Computed values

Within r²SCAN+rVV10, ZnSnTe2 (space group R3m) (temperature: 300) is found to have a κL,c(300 K) from DFT (r2SCAN) + phonon BTE of 1.46 W/mK. Within r²SCAN+rVV10, BaIn2Te4 (space group Cccm) (temperature: 300) is found to have a κL,c(300 K) from DFT (r2SCAN) + phonon BTE of 1.15 W/mK. Within r²SCAN+rVV10, tetragonal AgMgAuSiTe4 (space group I-4, No. 82) is found to have a net spin moment of 0.00 μB/atom. trigonal CaMg2P2 (space group P-3m1, No. 164) was studied in a fit to the RPA's screening (on r²SCAN's bands), where its range-separation parameter equals 1.20 Å⁻¹. Within anisotropic Eliashberg theory in r²SCAN, hexagonal AlTi4N3 (space group P63/mmc, No. 194) is found to have an anisotropic Eliashberg Tc with the r2SCAN functional (incl. SOC correction, if any) of 0.0 K. rhombohedral TlAgBi2Se4 (space group R-3m, No. 166) (temperature: 600, bands: hse06, carriers: electrons, doping: 19) was studied in AMSET without the carriers' screening of phonons (r²SCAN's bands fitted to HSE06's, with spin-orbit coupling), where its μn at 600 K from AMSET equals 51 cm²/(V s), its AMSET-calculated n-type mobility at 600 K along the axis with the second-highest mobility equals 74 cm²/(V s), its fraction of electron scattering due to polar phonons in the pure crystal at 600 K equals 95 %, its Fröhlich scattering rate for electrons in the pristine material at 600 K equals 110.8 per ps, its electron mobility at n = 10¹⁹ cm⁻³ and 600 K (AMSET) equals 49 cm²/(V s) and its σ (AMSET, ne = 10¹⁹ cm⁻³, T = 600 K) equals 79 S/cm. triclinic ZrMo6S8 (space group P-1, No. 2) was studied in HSE06 hybrid DFT, where its calculated minimum direct energy gap equals 1.07 eV and its calculated band-gap energy (incl. SOC) equals 0.91 eV. Within r2SCAN meta-GGA, tetragonal MgGa2GeP4 (space group I-42m, No. 121) is found to have an IR intensity of the strongest mode of 974 km/mol per formula unit, a volume-normalized sum of all IR mode intensities of 16.26 km/mol per Å³, a fraction of the total IR intensity in the strongest line of 35 % and a frequency of the highest optical mode at q = 0 neglecting LO–TO splitting of 405 cm^-1. monoclinic Sc2Si4O11 (space group C2/c, No. 15) was studied in r2SCAN meta-GGA, where its density equals 3.23 g/cc, its formation energy ΔEcp relative to the most competing phases equals 32 meV/atom and its atomization energy per atom equals 6.67 eV/atom. Tl2GeTa2O4(BO4)(AsO4) (space group P212121) was studied in HSE06 hybrid DFT, where its calculated energy gap equals 5.18 eV. Within strained cells' levels (r²SCAN, without spin-orbit coupling), rhombohedral Ag3Au3Ge10P12 (space group R3m, No. 160) (temperature: 900, bands: hse06, carriers: electrons, doping: 19) is found to have a CBM deformation potential E_def of 1.9 eV. HfZrN2 (space group P63/mmc) was studied in r2SCAN meta-GGA, where its root mean square Fermi velocity equals 4.83 10⁵ m/s, its Drude plasma frequency for E ∥ a equals 1.39 eV, its plasma frequency along the b axis equals 1.39 eV and its c-axis plasma frequency equals 2.35 eV. tetragonal MnFeNi6 (space group P4/mmm, No. 123) was studied in r2SCAN meta-GGA, where its density equals 8.72 g/cc, its formation energy ΔEcp relative to the most competing phases equals 57 meV/atom, its atomization energy per atom equals 4.60 eV/atom and its density of states at the Fermi energy equals 0.87 per eV per atom. Within r2SCAN meta-GGA, the (011) surface of HfW2O8 (space group P2) (remark: may be polar) is found to have a surface energy γ of 1.05 J m⁻². orthorhombic Mg2CdZn2Se5 (space group Imm2, No. 44) was studied in HSE06 hybrid DFT, where its calculated minimum direct energy gap equals 2.46 eV and its calculated band-gap energy (incl. SOC) equals 2.39 eV. Within HSE06 hybrid DFT, TlSbS4 (space group Pcca) is found to have a calculated energy gap of 0.53 eV.